First-principles data

crystal & case & method & remark & result \\
\hline
metathesis reaction TaF₅ + SiH₂I₂ → TaF₄I + SiH₂FI in the gas phase & - & ωB97M-V//ωB97X-D3(BJ) & not checked against measurements & heat of reaction ΔH at 298 K -4.1 kJ/mol; reaction Gibbs energy ΔrG at 100 °C and 1 bar -9.0 kJ/mol; reaction Gibbs energy ΔrG at 200 °C and 1 bar -10.3 kJ/mol; reaction Gibbs energy ΔrG at 300 °C and 1 bar -11.5 kJ/mol; reaction Gibbs energy ΔrG at 400 °C and 1 bar -12.7 kJ/mol \\
the gas-phase reaction Ta((CH3)3CN)(N(CH3)2)3 → Ta((CH3)3CN)(N(CH3)2)2 + N(CH3)2 & - & ωB97M-V//PBE0-D3(BJ) & not checked against measurements & ΔH_rxn at 298 K 381.2 kJ/mol \\
gas-phase reaction Al(Me-amd)Cl2 → AlCl2 + Me-amd & Me-amd: N,N'-dimethylacetamidinate & r2SCAN+rVV10//PBE0-D3(BJ) & not checked against measurements & ΔH_rxn at 298 K 491.5 kJ/mol \\
the gas-phase reaction RhF3 → RhF2 + F & - & CCSD(T)//PBE0-D3(BJ) & not checked against measurements; the program warned about an electronic state & ΔH_rxn at 298 K 207.6 kJ/mol \\
the gas-phase reaction RuH2(CO)4 + NH3 → RuH(NH2)(CO)4 + H2 & - & CCSD(T)//PBE0-D3(BJ) & not checked against measurements & heat of reaction at 298 K (ΔH, negative if exothermic) 92.8 kJ/mol \\
gas-phase reaction HN(CH3)2 + SiH(NH2)3 → H2 + Si(NH2)3(N(CH3)2) & second reactant: a molecular model of a hydride on nitride; surface modeled: silicon nitride & PW6B95-D3(BJ)//ωB97X-D3(BJ) & not checked against measurements & heat of reaction ΔH at 298 K -59.5 kJ/mol \\
gas-phase reaction CH3N(CH3)CHO → CH3N(CH2)CHO + H & - & r2SCAN-D4//PBE0-D3(BJ) & not checked against measurements & ΔH_rxn at 298 K 368.7 kJ/mol \\
the gas-phase reaction TiF4 + H2O → TiF3(OH) + HF & - & ωB97M(2)//PBE0-D3(BJ) & not checked against measurements & heat of reaction at 298 K (ΔH, negative if exothermic) 39.9 kJ/mol \\